Computed values

Compound & Symmetry & Case & Functional & E$_{surf}$ [J m⁻²] \\
\hline
TiP-type AsHf & - & (11$\bar{2}$0) surface, film 9.4 angstroms in thickness & MACE-MPA-0 (machine-learned potential) & 1.35 \\
PtRe$_2$RuSi$_2$ & Pmn2$_1$, no. 31 & (100) surface, film 3.9 angstroms in thickness & DFT-PBEsol & 2.42 \\